First-principles data

DFT-PBEsol run on RbY₂InS₄ (P-6m2), +1% biaxial strain in the (11-20) plane finished: computed direct band gap = 2.152 eV